First-principles data

When a Pt atom (in C9H15Pt; bonded to 8 C) of the adsorbed product of the step Pt(MeCp)Me3 → C9H15Pt* + H* (Pt(MeCp)Me3 dissociates at a C-H bond of the ring's methyl) on clean Pt(111) surface (at a coverage of 0.94/nm²) is calculated with RPBE ΔSCF on r2SCAN+rVV10 geometries (remark: not checked against measurements; the program warned about the relaxation's electronic state; the product may have lower forms; a charge-transfer final state, so the main line may lie higher; less sure for a transition metal in a compound), the core-level Pt 4f7/2 binding-energy shift (relative to Pt bonded to 8 C in gaseous Pt(MeCp)Me3, after adding the adsorbate-free surface's work function) is -0.35 eV.